At the r2SCAN-D4 on a saddle from the learned potential OrbMol-v2 level, the insertion reaction SnCl4 + SiHCl → Sn(SiHCl2)Cl3 in the gas phase (remark: not checked against measurements; DFT didn't confirm this saddle) shows a transition-state electronic energy relative to the separated reactants (singlet path) of -32.9 kJ/mol.

According to DFT (PBEsol), the band of the Si-O stretch of OH bonded to Hf and Si (one mode per cell) at the reacting site before the step O-HfCl3* + MeNH2 → O-HfCl2(NHMe)* + HCl (earlier: HfCl4 binds at O-H and loses Cl as HCl) on SiO2(101) (α-cristobalite, 4.9 single silanols/nm²) (1.6 nm² cell) has a mean length of the stretching bonds of 1.685 Å.

At the DFT (r2SCAN) level, the Al_Ta substitution in the TaN(001)/amorphous SiO2/TaN(001) sandwich containing 4.0 extra O per nm² (2.1 Å from the electrode's outer plane at interface 1, at a site bonded to 5 N + 1 O, 8.0×10¹³ per cm²) (remark: one site in one model; the defect moves or rebonds away from this site; includes another atom's leaving its site; another form of the defect shifts it differently; only its sign was checked against measurements) shows a shift of the electron barrier (positive if the effective work function rises) of -1.29 eV.

At the r2SCAN+rVV10 level, the reaction Ga-O + NH3 → Ga-NH2 + H-O of one molecule with one Ga-O bond in amorphous-phase Ga2O3 (at one 1.88 Å bond picked as typical, with the attacked Ga bonded to 4 O, and the leaving O to 3 Ga at angles of 123° and 136° to the bond) (remark: barely checked against measurements; a learned potential made the glass; other bonds change too; probably about 0.2 eV too low, to judge by coupled cluster on molecules; the search is unsure in glasses with a metal; includes the molecule's move from another atom, where it may react more easily; the attacked bond doesn't fully break) shows an activation barrier (from the molecule's lowest state beside the bond) of 1.50 eV.

According to HSE06 ΔSCF, a Si atom (bonded to 4 N at 1.66 to 1.85 Å; 2.8 Å from the defect's centre; 4.5 Å into the amorphous Si3N4 from the other interface) at a Si dangling bond (backed by three N) with Sb in place of the Si (charge +1; spin moment 1 μB; 6.7 Å into the amorphous Si3N4 from the interface) in a stack of SiO2 on Si3N4 (remark: atoms' shifts narrowly missed their lab check; one small model of the interface; the mean of any spin-split line; the frozen core made Si's shifts 12% too large in test molecules) has a core-level Si 2p binding-energy shift (relative to the same atom without the defect) of 0.42 eV.

According to DFT (r2SCAN), a single Co impurity atom in a bond-switched amorphous SiO2 network at ordinary density (charge 0, mean over cells' lowest sites) (remark: not checked against measurements; the glass is a bond-switching model) has a solution energy (against bulk Co) of 3.35 eV and a solution energy (against a free Co atom) of -1.28 eV.

At the r2SCAN+rVV10 level, the band of the rock of CH3 bonded to C (mixed with the C-C stretch of CH3 bonded to C; the 3rd highest in wavenumber of 8 such; 2 modes per cell) at the reacting site after the step SiH3(NiPr2) → SiH3* + NiPr2* on bare Mo(110) (1.1 nm² cell) (remark: such values missed their lab check in r2SCAN+rVV10; the product may have lower forms) shows a harmonic wavenumber (intensity-weighted mean) of 940 cm-1 and a harmonic wavenumber with D in place of H of 742 cm-1.

At the RPBE//r2SCAN+rVV10 level, the etch step *PH + HCl(g) → Cl (on 1 In) + *PH-H (HCl splitting its H-Cl bond; once the site has reacted with 1 HCl) on InP(110) (clean surface) (1.47 nm² cell) (remark: not checked against measurements) shows an adsorption energy before reaction (negative if bound) of -0.32 eV and a reaction energy (from the separated reactants to the product) of -0.11 eV.